We ran r²SCAN on Ni2PdCuSn4 (P2/m) and found that its ΔEf is -0.22 eV/atom.